First-principles data

BeP2N4 (beryllium phosphorus nitride) [P21/m, No. 11] was studied in PBE, where its cell volume per atom equals 9.6 Å³ per atom.
the magnesium vanadium oxide MgV3O4 [P4/mmm, No. 123] was studied in r2SCAN+U, where its net magnetization equals 0.00 Bohr magnetons per atom.
Cr2F5 (dichromium pentafluoride) [C2/m, No. 12] was studied in r2SCAN+U, where its ΔEf equals -2.85 eV atom⁻¹.
Within r²SCAN, the beryllium manganese nitride BeMn2N2 [I4/mmm, No. 139] is found to have a largest site-resolved magnetic moment of 3.65 μB, a spontaneous magnetization of 0.00 T and an energy of the lowest non-ferromagnetic order relative to the ferromagnetic state of -565.3 meV per magnetic atom.
Within r2SCAN+rVV10, the potassium iron copper arsenide KFe3CuAs4 [P2, No. 3] is found to have a density of 4.61 g/cm³, a ΔE vs. competing phases of 124 meV/atom, an E_coh of 3.69 eV atom⁻¹ and a D(EF) of 0.46 per eV per atom.
Within r2SCAN+rVV10, the lanthanum yttrium phosphide LaY3P4 [R-3m, No. 166] is found to have a net magnetization of 0.00 Bohr magnetons per atom.
the yttrium aluminum silicide YAlSi [Cmcm, No. 63] was studied in r²SCAN, where its ΔEf equals -0.67 eV atom⁻¹.
Within r2SCAN+U, the sodium vanadium fluoride NaV2F5 [I4mm, No. 107] is found to have a ΔEf of -2.55 eV atom⁻¹.